Computed values

1. Nb_6 cluster on the clean ZrN(100) surface, best structure from the search, no reaction with the substrate: PBEsol (remark: the same calculation in r2SCAN+rVV10 missed its lab check) average adatom–adatom binding energy per atom of the cluster, isolated-adatom reference (positive = attractive) 1.84 eV, single-atom removal energy, referenced to an isolated adatom on the surface 2.72 eV, energy per atom relative to the bulk metal 1.31 eV, E_frag (4 + 2 atoms, fragments adsorbed) 1.71 eV, E_frag (3 + 3 atoms, fragments adsorbed) 3.62 eV
2. crystalline ZnF2 (P42/mnm), etch reaction ZnF2(s) + 2 THF(g) → ZnF2(THF)2(g): HSE06-D3(BJ)//r2SCAN+rVV10 (remark: only r2SCAN+rVV10 has a lab check's verdict) overall reaction energy per removed atom 1.07 eV
3. single interstitial Ru atom in a-SiBCN:H with 8% H, charge state q = 0, lowest-energy site per supercell, averaged over supercells: HSE06 on r2SCAN geometries (remark: not checked against measurements; the glass is a bond-switching model; the guest binds to a flaw of the glass in some cells; the glass settled further in some cells) insertion energy relative to an isolated Ru atom -4.35 eV
4. polar orthorhombic hafnium(IV) oxide (Pca21), Mg_Hf-Va_O pair, charge -1, spin 1/2, on the O site with 3 Hf at a mean 2.10 Å, about C1 symmetry, nucleus: Mg with 6 O at 2.10 to 2.47 Å, part of the defect, 3.95 Å from the atom with the most spin: DD-PBE0 on HSE06 geometries (remark: the electron may be partly the host's own) ²⁵Mg quadrupolar coupling constant C_Q -7.48 MHz, integrated spin magnetization in the atom's Voronoi volume 0.128 electrons